Computed values

Crystal  System  Method  Remark  Absolute height of the 1st of 3 peaks in the oxygen K-edge absorption spectrum [Mb]  O K-edge absorption cross section at the 2nd of 3 peaks [Mb]  O K-edge absorption cross section at the 3rd of 3 peaks [Mb]
low-density amorphous InGaZnO4 (5.53 g/cm³)  O atom (neighbours Ga at 1.86 Å (which has 4 O), Zn at 1.91 Å (4 O), In at 2.10 Å (5 O)), sample 8, generated by quenching, no defect introduced, smeared by 1 eV, energy axis anchored to the peak position measured for ZnO  r2SCAN with a full core hole  not checked against measurements; a learned potential made the glass  1.07  0.94  0.37